Crystal & Symmetry & Method & Remark & Result \\
\hline
KFe(NO3)(PO4) & P-1 & HSE06 & - & calculated smallest direct gap 3.96 eV \\
fluorite europium(II) fluoride & - & HSE06 & - & calculated smallest direct gap 2.50 eV \\
orthorhombic AgCsSiAs2 & Cmme & HSE06 & - & calculated smallest direct gap 1.10 eV; calculated band gap including spin-orbit coupling 1.10 eV \\
orthorhombic silver scandium chloride (Ag2ScCl5) & Cmcm & HSE06 & - & calculated smallest direct gap 4.33 eV; calculated band gap including spin-orbit coupling 4.03 eV \\
triclinic thallium copper zirconium chloride (TlCu2ZrCl8) & P-1 & HSE06 & - & calculated smallest direct gap 1.04 eV; calculated band gap including spin-orbit coupling 0.96 eV \\
IrSeBr & P3m1 & HSE06 & - & calculated smallest direct gap 2.31 eV; calculated band gap including spin-orbit coupling 1.83 eV; calculated smallest direct gap including spin–orbit coupling (SOC) 1.88 eV \\
MnInF4 & P-1 & r2SCAN+U & - & calculated smallest direct gap 2.45 eV \\
monoclinic praseodymium phosphate & - & HSE06 & 4f levels left out & calculated smallest direct gap 7.50 eV \\